Simulation summary

Q: What does r2SCAN+rVV10 give for the band of the Si-O stretch of O bonded to Hf and Si (mixed with the Hf-O stretch of O bonded to Hf and Si; one mode per cell) at the reacting site after the step Hf(NEtMe)4 → Hf(NEtMe)3* + NEtMe* on clean low-quartz SiO<sub>2</sub>(0001) terminated by siloxane bridges (slab model with a cell area of 1.4 nm²) (remark: such values missed their lab check in r2SCAN+rVV10; the product may have lower forms)?
A: The vibrational frequency in the harmonic approximation is 924 cm^-1 and the harmonic frequency with H replaced by D is 925 cm^-1.

Task: estimate the r2SCAN+rVV10 result for a gain peak (mostly the bend of NH bonded to two Si) in the infrared difference spectrum (after less before, reacting groups only, field normal to the surface, 20 cm-1 line width) of the step N-H* + HfI4 → N-HfI3* + HI on β-Si<sub>3</sub>N<sub>4</sub>(0001) (NH<sub>2</sub>: 6.0 nm⁻², NH: 6.0 nm⁻²) (slab model with a cell area of 1.5 nm²) (remark: such values missed their lab check in r2SCAN+rVV10; the product may have lower forms).
Answer: vibrational frequency in the harmonic approximation 1166 cm^-1

Task: estimate the HSE06 at r2SCAN's lattice result for the F–Si complex (F<sub>O</sub>–Si<sub>Hf</sub>) in o-HfO<sub>2</sub> [Pca2<sub>1</sub>, No. 29] (charge +1, at a 3-fold site of O, C1 symmetry, local vibrational mode: the 3rd highest of 3, mostly of atoms other than the defect's Si and F) (remark: its lab check passed, but had no case like this).
Answer: vibrational frequency in the harmonic approximation 857 cm^-1

Q: What does r2SCAN+rVV10 give for the band of the antisymmetric C-H stretch of CH3 bonded to Si (3 modes per cell) at the reacting site after the step SiMe3* → SiMe2* + Me* (earlier: SiMe3(NMe2) dissociates at its bond to NMe2) on bare Ru(0001) (1.0 nm² cell) (remark: such values missed their lab check in r2SCAN+rVV10; the product may have lower forms)?
A: The harmonic vibrational frequency (intensity-weighted average) is 3092 cm^-1, the ν<sub>anh</sub> (Morse estimate) is 2963 cm^-1 and the harmonic frequency with H replaced by D is 2288 cm^-1.

Task: estimate the rev-vdW-DF2 result for the band of the symmetric B-H stretch of BH2 bonded to Si (one mode per cell) at the reacting site after the step BH3(g) → BH2* + H* (at two neighbouring top atoms (bare Si and bare Si)) on Si(111) covered with hydrogen except at the reacting site (slab model with a cell area of 1.2 nm²) (remark: the product may have lower forms).
Answer: vibrational frequency in the harmonic approximation 2501 cm^-1